{"compound": "AlP (aluminum monophosphide)", "space_group": "F4̄3m, cubic", "system": "(111) surface, slab model cut with steps, 19.0 Å thick, lateral cell dimensions 7.74 by 7.74 Å, included angle 60°", "method": "r2SCAN", "remark": "may depend on the slab's thickness; may be a surface state", "ionisation potential, lower of its 2 distinct values [eV]": 4.68, "ionization potential, higher of its 2 distinct values [eV]": 4.98}
{"compound": "SrO (strontium monoxide)", "space_group": "Fm3̄m, cubic", "system": "(110) surface, stepped cleavage, 16.4 Å slab model with lateral cell dimensions of 5.16 × 7.30 Å", "method": "r2SCAN", "remark": "may be a surface state", "ionisation potential (vacuum level minus highest occupied level) [eV]": 3.80}
{"compound": "GaN", "space_group": "P63mc", "system": "cleavage through a sheet of Y on Ga sites in the (10-10) plane, wurtzite structure, 1.51 Y per nm² or 1 per 4 primitive cells of the plane, neutral cell, cut between atomic planes 1.84 Å apart, with Ga and N outermost on both sides, with Y on the relaxed surface after cleaving", "method": "r2SCAN", "remark": "may be a surface state", "vacuum-referenced binding energy of the highest occupied state of the Y-bearing face [eV]": 4.49}